Computed values

Q: What does rev-vdW-DF2 give for the reaction cyclo[CCCH(O)CHCHCH]* → CHCHCHCCCHO* on Ru(10-11)?
A: The r‡(C–C), breaking bond is 1.88 angstrom, the magnitude of the TS imaginary frequency with the slab atoms held fixed is 439 cm^-1, the total net Bader charge of the adsorbed species in the TS geometry is -1.34 e and the change in forward activation energy on including zero-point energy is -0.12 eV.

Q: What does rev-vdW-DF2 give for breakdown of CH2CCCH already adsorbed on rhodium (211) into CH2CC* and CH*?
A: The r‡(C–C), breaking bond is 1.90 angstrom, the magnitude of the TS imaginary frequency with the slab atoms held fixed is 472 cm^-1, the total net Bader charge of the adsorbed species in the TS geometry is -0.64 e and the change in forward activation energy on including zero-point energy is -0.06 eV.